Calculated properties

Within HSE, TiTaC2 [No. 187] (remark: doubtful: it includes the strain energy of another functional's geometry) is found to have an E_form of -0.14 eV/atom.
Within PET-OMAD-S (machine-learned potential), Ga3P2As [No. 31] is found to have an E_form of -0.37 eV/atom.
Sc2AlN3 [Pmmm] was studied in r²SCAN, where its E_form equals -1.84 eV/atom.
B5N3Sb2 [No. 44] was studied in LDA (remark: doubtful: it includes the strain energy of another functional's geometry), where its E_form equals -0.33 eV/atom.
Sn2TiHf3 [No. 42] was studied in rev-vdW-DF2, where its E_form equals -0.14 eV/atom.
Within rVV10, HgB2C8N8 [No. 164] is found to have an E_form of 0.26 eV/atom.
CdSbAs [No. 156] was studied in PET-OMAD-S (machine-learned potential), where its E_form equals 0.05 eV/atom.
Within GGA-PBEsol, Sb4Al4NAs7 [No. 160] is found to have an E_form of 0.01 eV/atom.
Within vdW-DF2, Ti3NbC4 [No. 47] is found to have an E_form of -0.86 eV/atom.
Ga3Y6In2Si [No. 107] was studied in r2SCAN+SOC, where its E_form equals -0.62 eV/atom.
Within r²SCAN, WHfO4 [Imm2] is found to have an E_form of -2.46 eV/atom.
Within r²SCAN, CuRbO2 [No. 63] is found to have an E_form of -1.14 eV/atom.
Within LDA, BiTiTe2 [No. 187] is found to have an E_form of -0.45 eV/atom.
Li5Br4F [No. 166] was studied in AM05, where its E_form equals -1.73 eV/atom.
Within r²SCAN, AlGaInN3 [No. 25] is found to have an E_form of -0.73 eV/atom.
Within GGA-PBEsol, FeGeN2 [No. 194] is found to have an E_form of 0.16 eV/atom.
PtCuAsS2 [Cmc21] was studied in PET-OMat-S (machine-learned potential), where its E_form equals -0.38 eV/atom.
Within r²SCAN, AlInZn2Pd2Ti2 [No. 115] is found to have an E_form of -0.47 eV/atom.
Within optB88-vdW, NbTa5Si4 [No. 83] is found to have an E_form of -0.47 eV/atom.
Within SevenNet-0 (machine-learned potential), YV2Sn2 [I4/mmm] is found to have an E_form of -0.16 eV/atom.
Within HSE06+D3(BJ), Hf3STe3Se2 [P1] is found to have an E_form of -1.30 eV/atom.
MgCuF4 [P21/c] was studied in BEEF-vdW, where its E_form equals -2.65 eV/atom.
Within rev-vdW-DF2, Ru5Ti3 [No. 187] (remark: doubtful: it includes the strain energy of another functional's geometry) is found to have an E_form of -0.13 eV/atom.
PbBa2S3 [No. 164] was studied in r²SCAN, where its E_form equals -1.85 eV/atom.
Within GGA-PBEsol, Cr2Ru5Ir [I4/mmm] (remark: not the ground state; doubtful) is found to have an E_form of 0.03 eV/atom.
Within HSE, W2MoTa [No. 10] is found to have an E_form of -0.09 eV/atom.
In5Cd [No. 123] was studied in MS2 (remark: doubtful: it includes the strain energy of another functional's geometry), where its E_form equals 0.02 eV/atom.
Within rMS-RPBEl, HgIn4P4Se [R3m] (remark: doubtful: it includes the strain energy of another functional's geometry) is found to have an E_form of -0.20 eV/atom.
Hf3MoC4 [Pmmm] was studied in PET-OMat-S (machine-learned potential), where its E_form equals -0.74 eV/atom.
Within rVV10, Ga2ZnGeO6 [No. 164] is found to have an E_form of -1.69 eV/atom.
copper metasilicate (CuSiO3) [No. 51] was studied in LDA (remark: not the ground state; doubtful: it includes the strain energy of another functional's geometry), where its E_form equals -2.01 eV/atom.
W2S5O [No. 12] was studied in HSE (remark: doubtful: it relaxed to a cell whose proportions differ from the given one's by over 8%), where its E_form equals -0.36 eV/atom.